Computed values

Formula, Symmetry, Theory, Remark, Formation energy from the elements [eV per atom]
HfZr3O8, P-4m2, GGA-PBEsol, doubtful: it includes the strain energy of another functional's geometry, -3.56